{"compound": "wolframite-type MgMoO4", "system": "Zr on the Mo site, doped with 25% zirconium", "method": "PBEsol", "net magnetic moment of the simulation cell (spin only) [μ_B]": 2, "largest local spin magnetic moment μ_spin [μ_B]": 0.300}
{"compound": "monoclinic SrTiF5", "space_group": "C2/c, No. 15", "system": "neutral Ti monovacancy, 28-site supercell", "method": "r2SCAN+rVV10", "net magnetic moment of the simulation cell (spin only) [μ_B]": 0.000, "largest local spin magnetic moment μ_spin [μ_B]": 0.000}
{"compound": "orthorhombic In7N2PAs4", "space_group": "Imm2, No. 44", "system": "neutral interstitial P, 28-site supercell", "method": "PBEsol", "remark": "doubtful: the moment doesn't fit the electron count, so bands are partly filled on this k-mesh", "net magnetic moment of the simulation cell (spin only) [μ_B]": 0.877, "largest local spin magnetic moment μ_spin [μ_B]": 0.113}
{"compound": "tetragonal CrHfCN", "space_group": "P4/mmm, No. 123", "system": "F on the C site, 1 out of 8", "method": "HSE06", "net magnetic moment of the simulation cell (spin only) [μ_B]": 0.331, "largest local spin magnetic moment μ_spin [μ_B]": 3.338}